{"compound": "low-cristobalite SiO2(101) with 4.9 single silanol groups per square nanometre", "system": "reaction O-HfCl3* + Me2NNH2 → O-HfCl2(NHNMe2)* + HCl (co-reactant's ligand exchange; following O-H* + HfCl4 → O-HfCl3* + HCl; the grafted Hf is bonded to one O and one OH of the surface), 1.63 nm² cell", "method": "transition-state theory on r²SCAN+rVV10", "remark": "this method missed its lab check on barriers; a barrierless path may exist; a lower path may exist; the products lie above the transition state; the saddle may be that of another motion", "log10 k (s⁻¹) for barrier crossing from the adsorbed state, 400 °C": 7.3}
{"compound": "tetragonal PbTiO3", "space_group": "P4mm", "system": "Ta on Ti's site", "method": "HSE06", "shortest Ta–O separation, defect charge +1 [Å]": 1.81, "Δr(Ta) from the lattice site, q = +1 [Å]": 0.13, "shortest Ta–O separation, defect charge 0 [Å]": 1.83, "Δr(Ta) from the lattice site, q = 0 [Å]": 0.14}
{"compound": "diamond cubic Si", "space_group": "No. 227", "system": "interstitial hafnium atom, charge +2, spin 1, about C3v symmetry, nucleus: Si with 4 Si at 2.34 to 2.45 Å and 1 Hf at 2.85 Å, 2.85 Å from the atom with the most spin, mean of 3 alike", "method": "PBEsol on HSE06 geometries", "remark": "the ground state is unsure; the isotropic part lacks core polarization", "A_iso(²⁹Si) [MHz]": -3.11, "A_dip(²⁹Si) (A∥ = A_iso + 2A_dip) [MHz]": -5.04}
{"compound": "H-terminated Si0.5Ge0.5(100)-(2×1) with one H per dimer atom", "system": "etch step (*GeH)(*Si)2SiF + HF(g) + H2O(g) → (*GeH)(*Si)SiF2 + *SiH + H2O(g) (HF breaking the Si-Si back bond, with H2O as the proton's relay), at the Si that starts bonded to F at 1.62, Si at 2.35, Si at 2.36 and Ge at 2.46 Å, whose 2.36 Å bond breaks, 1.22 nm² cell", "method": "rev-vdW-DF2//r²SCAN+rVV10", "remark": "not checked against measurements; one random arrangement of the alloy", "E_coads (both molecules before reaction, negative when bound) [eV]": -0.87, "reaction energy from separated reactants to separated products [eV]": -0.84, "ΔE (separated reactants → adsorbed products) [eV]": -1.14, "energy required to desorb the volatile reaction product [eV]": 0.30}
{"compound": "individual Rh atom on free-standing graphene with a pore-6 defect (six atoms of one ring removed), its 6 edge atoms each decorated with a single F", "method": "HSE06+rVV10 on r²SCAN+rVV10 geometries", "remark": "not checked against measurements; a trap on the path costs more to leave", "activation energy for penetration of the sheet from the site where it lands [eV]": 1.86}
{"compound": "monoclinic HfO2", "space_group": "No. 14", "system": "complex formed by an interstitial nitrogen atom and an interstitial hydrogen atom, net spin 0 μB at charge +2 and 1 μB at charge +1, in a metastable form at charge +1", "method": "r2SCAN", "remark": "a lower electronic state was found; one charge is never the lowest (negative U); such values missed their lab check", "relaxation energy in charge state +2, from the equilibrium geometry of charge state +1 [eV]": 2.00}
{"compound": "bromine-passivated Ge(100)-2×1 surface with one bromine atom on each dimer atom", "system": "etch step (*Ge)GeBr3 → *GeBr + GeBr2(g) (GeBr2 leaving; once the site has reacted with 2 Br2), 1.28 nm² cell", "method": "transition-state theory on rev-vdW-DF2//r²SCAN+rVV10", "remark": "r2SCAN+rVV10 missed its lab check on barriers; includes the strain of a crowded layer", "log10(k/s⁻¹) for barrier crossing at 25 °C": 9.8, "log10(k/s⁻¹) for barrier crossing at 250 °C": 11.1, "log10(k/s⁻¹) for barrier crossing at 600 °C": 11.8}
{"compound": "F substituting for one Ni atom at a depth of 3.3 Å in Ni/Si-terminated NiSi(010)", "system": "axes b < a < c, F relaxes off the site", "method": "RPBE on rescaled rev-vdW-DF2 geometries", "remark": "the same calculation in rev-vdW-DF2 missed its lab check on pure metals", "formation energy of substitutional F on the Ni site, with μ_F from gas-phase HF − ½ H2 and μ_Ni from ferromagnetic bulk Ni [eV]": 3.48, "E_segr from a like site at 5.0 Å depth to this site (negative if exothermic) [eV]": -0.15}
{"compound": "the reaction CH3C(CH2)O* → CH3C(CH)O* + H* on Cu(111)", "method": "rev-vdW-DF2", "remark": "not checked against measurements", "surface reaction energy ΔE, each adsorbate in its own cell [eV]": 0.39}
{"compound": "Br-loss channel forming SiHBr⁻ in DEA to gaseous SiHBr2", "method": "ωB97M-V//ωB97X-D3(BJ)", "remark": "not checked against measurements", "thermodynamic threshold energy at 0 K [eV]": 1.27}
{"compound": "single Cu atom on free-standing pristine h-BN monolayer", "system": "where it lands, in a periodic sheet of 72 atoms", "method": "HSE06+rVV10 on r²SCAN+rVV10 geometries", "HOMO energy relative to the vacuum level on the atom's side [eV]": -4.19, "absolute LUMO level on the vacuum scale, atom side [eV]": -2.34}
{"compound": "p-OSG (SiCOH) with 2 CH3 per 3 Si (cell composition Si27C18O45H54)", "system": "one N2 molecule", "method": "rev-vdW-DF2 on r²SCAN+rVV10 geometries", "remark": "not checked against measurements; the glass is a bond-switching model; in some cells a lower path may be missing, or the top is approximate, as no saddle converged, or what the saddle joins is unconfirmed", "overall permeation barrier along the optimal minimum-energy path (MEP) through the glass, referenced to the isolated gas species (5-cell median) [eV]": -0.11, "median diffusion barrier over 5 cells (highest point on the lowest-barrier path through the glass, relative to the lowest-energy site) [eV]": 0.08}
{"compound": "Mo substituting for Al at the Σ3 (112)[1-10] symmetric tilt grain boundary in CsCl-type NiAl", "system": "1.24 solute atoms per nm²", "method": "PBEsol + Landauer transport", "remark": "the same calculation in r2SCAN missed its lab check on pure metals' clean boundaries; may not be converged", "additional specific resistance due to the solute [fΩ m²]": 0.314, "specific resistance [fΩ m²]": 0.594, "mean electron reflection probability [%]": 38.4, "area-normalized Landauer conductance [×10¹⁵ S/m²]": 0.6467}
{"compound": "Pt", "space_group": "No. 225", "system": "Te_Pt at the (111) CTB", "method": "r2SCAN", "QTAIM charge of Te in the site adjacent to the fault plane [e]": 0.82, "d_min(Te–X) at the site nearest the fault plane, X = any neighboring atom [Å]": 2.819, "tellurium Bader net charge away from the fault (bulk-like site) [e]": 0.84, "distance between Te and its closest neighboring atom, far from the fault [Å]": 2.809, "relaxation volume at a bulk-like site far from the fault plane [Å³]": 6.0}
{"compound": "HfSiO4", "space_group": "I41/amd", "system": "vacancy of Hf, charge +2, spin 1, about C2 symmetry, nucleus: O with 1 Si at 1.70 Å and 1 Hf at 2.34 Å, with the most spin, mean of 2 alike", "method": "HSE06", "remark": "the state is in doubt", "¹⁷O HFC principal value Aii (lowest in magnitude) [MHz]": 42.7, "¹⁷O A-tensor eigenvalue of intermediate magnitude [MHz]": 43.8, "¹⁷O principal hyperfine coupling constant (largest in magnitude) [MHz]": -152, "core contribution to the ¹⁷O Fermi contact term [MHz]": 55.0}
{"compound": "CoSi", "space_group": "No. 198", "system": "Co_Si-V_Si pair", "method": "PBEsol", "remark": "the same calculation in r2SCAN missed its lab check on diffusion in compounds; uses lower magnetic states in which it wasn't relaxed", "migration barrier [eV]": 1.11, "activation energy for diffusion (formation + migration), stoichiometric crystal at 300 °C [eV]": 4.27}